{"compound": "Cu2BiInSe4", "space_group": "I-42m, #121", "system": "bismuth-site titanium (Ti_Bi), 1 of 4 replaced", "method": "HSE06+SOC", "remark": "doubtful: the step to a band edge, which was taken from another method's bands, may not hold here", "calculated widest band gap in the vicinity of the Fermi level [eV]": 1.036, "calculated electronic gap between occupied and empty levels [eV]": 1.036}
{"compound": "Cd8Se5Te3", "space_group": "P3m1", "system": "neutral Te vacancy (site 1 of 3), 48-atom cell", "method": "r2SCAN", "calculated widest band gap in the vicinity of the Fermi level [eV]": 0.519, "calculated electronic gap between occupied and empty levels [eV]": 0.519}
{"compound": "Ta2Ru3Si2", "space_group": "R3m, #160", "method": "HSE06", "calculated widest band gap in the vicinity of the Fermi level [eV]": 0.872, "calculated electronic gap between occupied and empty levels [eV]": 0.872}
{"compound": "GaAl3B2P6", "space_group": "C2, #5", "system": "phosphorus-site arsenic (As_P) (next to 2 Al and 2 B), 1 of 18 replaced", "method": "LDA", "calculated widest band gap in the vicinity of the Fermi level [eV]": 0.745, "calculated electronic gap between occupied and empty levels [eV]": 0.745}
{"compound": "CsYbCl3", "space_group": "R-3m, #166", "system": "cesium-site rubidium (Rb_Cs), 1 of 7 replaced", "method": "HLE16", "remark": "4f levels left out", "calculated widest band gap in the vicinity of the Fermi level [eV]": 7.143, "calculated electronic gap between occupied and empty levels [eV]": 7.143}
{"compound": "CdZn7O8", "space_group": "Amm2, #38", "system": "zinc-site aluminum (Al_Zn) (site 1 of 4), 1 of 14 replaced", "method": "HSE06", "calculated widest band gap in the vicinity of the Fermi level [eV]": 2.103, "calculated electronic gap between occupied and empty levels [eV]": 0.000}
{"compound": "Mg2Cd3ZnTe6", "space_group": "P-4m2, #115", "system": "neutral cadmium-on-magnesium antisite defect (Cd_Mg), 24-atom host supercell", "method": "r2SCAN", "calculated widest band gap in the vicinity of the Fermi level [eV]": 1.637, "calculated electronic gap between occupied and empty levels [eV]": 1.637}
{"compound": "Ba2Cu3VS6", "space_group": "C2/c, #15", "method": "B3PW91", "calculated widest band gap in the vicinity of the Fermi level [eV]": 1.945, "calculated electronic gap between occupied and empty levels [eV]": 1.945}